Computed values

HgSiN$_{2}$ in Pna2$_{1}$, No. 33
functional: a search for surface states (r2SCAN)
calculated energy depth to which empty surface states extend into the bandgap: 0.00 eV
calculated in-gap extent of occupied surface states above the bulk VBM: 0.03 eV
calculated combined extension of occupied and unoccupied surface states into the gap: 0.03 eV

In2GeSe in I-42d
functional: a search for surface states (r2SCAN)
calculated energy depth to which empty surface states extend into the bandgap: 0.00 eV
calculated in-gap extent of occupied surface states above the bulk VBM: 0.06 eV
calculated combined extension of occupied and unoccupied surface states into the gap: 0.06 eV

lead hexaselenohypodiphosphate in P2$_{1}$/c, No. 14
functional: a search for surface states (r2SCAN+rVV10)
remark: may differ on a face or cut of like energy
calculated energy depth to which empty surface states extend into the bandgap: 0.05 eV
calculated in-gap extent of occupied surface states above the bulk VBM: 0.00 eV
calculated combined extension of occupied and unoccupied surface states into the gap: 0.05 eV

β-silicon nitride
functional: a search for surface states (r2SCAN)
calculated energy depth to which empty surface states extend into the bandgap: 1.81 eV
calculated in-gap extent of occupied surface states above the bulk VBM: 0.84 eV
calculated combined extension of occupied and unoccupied surface states into the gap: 2.65 eV

zircon-type lutetium orthovanadate in I4$_{1}$/amd, No. 141
functional: a search for surface states (r2SCAN)
calculated energy depth to which empty surface states extend into the bandgap: 0.00 eV
calculated in-gap extent of occupied surface states above the bulk VBM: 0.39 eV
calculated combined extension of occupied and unoccupied surface states into the gap: 0.39 eV

stannite CuZn$_{2}$GaSe$_{4}$
functional: a search for surface states (r2SCAN)
remark: may differ on a face or cut of like energy
calculated energy depth to which empty surface states extend into the bandgap: 0.00 eV
calculated in-gap extent of occupied surface states above the bulk VBM: 0.00 eV
calculated combined extension of occupied and unoccupied surface states into the gap: 0.00 eV

zinc silicate phase III
functional: a search for surface states (r2SCAN)
remark: may differ on a face or cut of like energy
calculated energy depth to which empty surface states extend into the bandgap: 0.00 eV
calculated in-gap extent of occupied surface states above the bulk VBM: 0.38 eV
calculated combined extension of occupied and unoccupied surface states into the gap: 0.38 eV

rocksalt lead polonide
functional: a search for surface states (r2SCAN+rVV10)
calculated energy depth to which empty surface states extend into the bandgap: 0.00 eV
calculated in-gap extent of occupied surface states above the bulk VBM: 0.10 eV
calculated combined extension of occupied and unoccupied surface states into the gap: 0.10 eV

sulvanite-type copper tantalum selenide
functional: a search for surface states (r2SCAN)
calculated energy depth to which empty surface states extend into the bandgap: 0.20 eV
calculated in-gap extent of occupied surface states above the bulk VBM: 0.00 eV
calculated combined extension of occupied and unoccupied surface states into the gap: 0.20 eV

RuAsTe in P2$_{1}$/c, No. 14
functional: a search for surface states (r2SCAN)
calculated energy depth to which empty surface states extend into the bandgap: 0.72 eV
calculated in-gap extent of occupied surface states above the bulk VBM: 0.00 eV
calculated combined extension of occupied and unoccupied surface states into the gap: 0.72 eV

DyAgTe$_{2}$ in P$\bar{4}$2$_{1}$m, No. 113
functional: a search for surface states (r2SCAN)
remark: 4f levels left out
calculated energy depth to which empty surface states extend into the bandgap: 0.00 eV
calculated in-gap extent of occupied surface states above the bulk VBM: 0.00 eV
calculated combined extension of occupied and unoccupied surface states into the gap: 0.00 eV

PrZrO$_{2}$N in P2$_{1}$/c, No. 14
functional: a search for surface states (r2SCAN)
remark: may differ on a face or cut of like energy; 4f levels left out
calculated energy depth to which empty surface states extend into the bandgap: 0.00 eV
calculated in-gap extent of occupied surface states above the bulk VBM: 0.04 eV
calculated combined extension of occupied and unoccupied surface states into the gap: 0.04 eV

ordered In$_{0.25}$Ga$_{0.75}$N in Cm, No. 8
functional: a search for surface states (r2SCAN)
remark: may differ on a face or cut of like energy
calculated energy depth to which empty surface states extend into the bandgap: 0.22 eV
calculated in-gap extent of occupied surface states above the bulk VBM: 0.48 eV
calculated combined extension of occupied and unoccupied surface states into the gap: 0.70 eV

PbIn2S4 in C2/m
functional: a search for surface states (r2SCAN)
remark: a narrow gap among heavy atoms, without spin-orbit coupling
calculated energy depth to which empty surface states extend into the bandgap: 0.00 eV
calculated in-gap extent of occupied surface states above the bulk VBM: 0.00 eV
calculated combined extension of occupied and unoccupied surface states into the gap: 0.00 eV

ScGa3N4 in Cm
functional: a search for surface states (r2SCAN)
remark: may differ on a face or cut of like energy
calculated energy depth to which empty surface states extend into the bandgap: 0.34 eV
calculated in-gap extent of occupied surface states above the bulk VBM: 0.33 eV
calculated combined extension of occupied and unoccupied surface states into the gap: 0.67 eV

Ca$_{4}$HfN$_{4}$ in P$\bar{1}$, No. 2
functional: a search for surface states (r2SCAN)
calculated energy depth to which empty surface states extend into the bandgap: 0.52 eV
calculated in-gap extent of occupied surface states above the bulk VBM: 0.03 eV
calculated combined extension of occupied and unoccupied surface states into the gap: 0.56 eV

orthorhombic perovskite bismuth indate in Pna2$_{1}$, No. 33
functional: a search for surface states (r2SCAN)
remark: may differ on a face or cut of like energy; a learned potential puts a cut that couldn't be used 0.13 J/m² lower
calculated energy depth to which empty surface states extend into the bandgap: 0.44 eV
calculated in-gap extent of occupied surface states above the bulk VBM: 0.02 eV
calculated combined extension of occupied and unoccupied surface states into the gap: 0.46 eV

SrAlSiN3 in P21
functional: a search for surface states (r2SCAN)
remark: may differ on a face or cut of like energy
calculated energy depth to which empty surface states extend into the bandgap: 1.22 eV
calculated in-gap extent of occupied surface states above the bulk VBM: 0.00 eV
calculated combined extension of occupied and unoccupied surface states into the gap: 1.22 eV

SrCaGe in Pnma
functional: a search for surface states (r2SCAN)
remark: may differ on a face or cut of like energy
calculated energy depth to which empty surface states extend into the bandgap: 0.35 eV
calculated in-gap extent of occupied surface states above the bulk VBM: 0.00 eV
calculated combined extension of occupied and unoccupied surface states into the gap: 0.35 eV

CuTaS$_{3}$ in Pnma, No. 62
functional: a search for surface states (r2SCAN+rVV10)
calculated energy depth to which empty surface states extend into the bandgap: 0.00 eV
calculated in-gap extent of occupied surface states above the bulk VBM: 0.02 eV
calculated combined extension of occupied and unoccupied surface states into the gap: 0.02 eV

perovskite SrTaO2N in I4/mcm
functional: a search for surface states (r2SCAN)
remark: the crystal distorts in a learned potential
calculated energy depth to which empty surface states extend into the bandgap: 0.00 eV
calculated in-gap extent of occupied surface states above the bulk VBM: 0.00 eV
calculated combined extension of occupied and unoccupied surface states into the gap: 0.00 eV

Zn$_{2}$Ge$_{2}$AsP$_{3}$ in C2, No. 5
functional: a search for surface states (r2SCAN)
calculated energy depth to which empty surface states extend into the bandgap: 0.72 eV
calculated in-gap extent of occupied surface states above the bulk VBM: 0.00 eV
calculated combined extension of occupied and unoccupied surface states into the gap: 0.72 eV

BaAg2SnS4 in I222
functional: a search for surface states (r2SCAN+rVV10)
remark: may differ on a face or cut of like energy
calculated energy depth to which empty surface states extend into the bandgap: 0.00 eV
calculated in-gap extent of occupied surface states above the bulk VBM: 0.00 eV
calculated combined extension of occupied and unoccupied surface states into the gap: 0.00 eV

Ag$_{2}$Te$_{4}$O$_{11}$ in P$\bar{1}$, No. 2
functional: a search for surface states (r2SCAN)
calculated energy depth to which empty surface states extend into the bandgap: 0.04 eV
calculated in-gap extent of occupied surface states above the bulk VBM: 0.00 eV
calculated combined extension of occupied and unoccupied surface states into the gap: 0.04 eV

BaCuSeF in P4/nmm, No. 129
functional: a search for surface states (r2SCAN)
remark: may differ on a face or cut of like energy
calculated energy depth to which empty surface states extend into the bandgap: 0.00 eV
calculated in-gap extent of occupied surface states above the bulk VBM: 0.22 eV
calculated combined extension of occupied and unoccupied surface states into the gap: 0.22 eV

dolomite-type CaSn(BO$_{3}$)$_{2}$
functional: a search for surface states (r2SCAN)
remark: may differ on a face or cut of like energy
calculated energy depth to which empty surface states extend into the bandgap: 0.23 eV
calculated in-gap extent of occupied surface states above the bulk VBM: 0.33 eV
calculated combined extension of occupied and unoccupied surface states into the gap: 0.56 eV

CaHf$_{4}$N$_{6}$ in Cmcm, No. 63
functional: a search for surface states (r2SCAN)
calculated energy depth to which empty surface states extend into the bandgap: 0.00 eV
calculated in-gap extent of occupied surface states above the bulk VBM: 0.42 eV
calculated combined extension of occupied and unoccupied surface states into the gap: 0.42 eV

calcite-type indium borate
functional: a search for surface states (r2SCAN)
calculated energy depth to which empty surface states extend into the bandgap: 0.16 eV
calculated in-gap extent of occupied surface states above the bulk VBM: 0.56 eV
calculated combined extension of occupied and unoccupied surface states into the gap: 0.72 eV

double perovskite Sr2MgUO6
functional: a search for surface states (r2SCAN)
remark: may differ on a face or cut of like energy
calculated energy depth to which empty surface states extend into the bandgap: 0.24 eV
calculated in-gap extent of occupied surface states above the bulk VBM: 0.60 eV
calculated combined extension of occupied and unoccupied surface states into the gap: 0.85 eV

LuInO$_{3}$ in P6$_{3}$cm, No. 185
functional: a search for surface states (r2SCAN)
calculated energy depth to which empty surface states extend into the bandgap: 0.03 eV
calculated in-gap extent of occupied surface states above the bulk VBM: 0.03 eV
calculated combined extension of occupied and unoccupied surface states into the gap: 0.06 eV

Ag$_{2}$BeSnS$_{4}$ in I$\bar{4}$, No. 82
functional: a search for surface states (r2SCAN)
remark: a learned potential puts a cut that couldn't be used 0.17 J/m² lower
calculated energy depth to which empty surface states extend into the bandgap: 0.00 eV

BST50 in P4/mmm, No. 123
functional: a search for surface states (r2SCAN)
remark: may differ on a face or cut of like energy; the crystal distorts in a learned potential
calculated energy depth to which empty surface states extend into the bandgap: 0.15 eV
calculated in-gap extent of occupied surface states above the bulk VBM: 1.18 eV
calculated combined extension of occupied and unoccupied surface states into the gap: 1.33 eV